First-principles data

Crystal; Case; Method; O 2p share of the orbital emptied by vertical ionization [%]; H 1s share of the orbital emptied by vertical ionization [%]; C 2p share of the orbital emptied by vertical ionization [%]; Root-mean-square radius of the orbital emptied by vertical ionization [Å]
gaseous ZnCl(OCH2CF3); name: chloro(2,2,2-trifluoroethoxo)zinc; ωB97M-V//ωB97X-D3(BJ); 75; 10; 4; 1.5